First-principles data

We ran r2SCAN on HSE06 geometries on the Mg_Al–H_i pair in aluminum nitride (AlN) (charge +1, spin 1/2, about Cs symmetry, nucleus: Al with 4 N at 1.87 to 1.91 Å, 1.91 Å from the atom with the most spin) (remark: the isotropic part lacks core polarization) and found that its isotropic hyperfine parameter a for ²⁷Al is -22.3 MHz and its ²⁷Al anisotropic hyperfine constant b (A∥ = a + 2b) is 1.21 MHz. We ran PBEsol on HSE06 geometries on a Pt_Al center in alpha-alumina (R-3c) (charge -1, spin 1, about C3 symmetry, nucleus: Al with 6 O at 1.81 to 1.99 Å, 3.59 Å from the atom with the most spin, mean of 3 alike) (remark: the isotropic part lacks core polarization) and found that its isotropic hyperfine parameter a for ²⁷Al is 2.50 MHz and its ²⁷Al anisotropic hyperfine constant b (A∥ = a + 2b) is 0.52 MHz.